Computed values

1. monoclinic YAl₃N₄ in Cm, no. 8, point defect Pdᵢ: DFT (r2SCAN) effective volume of one added palladium atom 24.7 Å3, change in the cell's net magnetic moment due to a single palladium interstitial 0.00 μ_B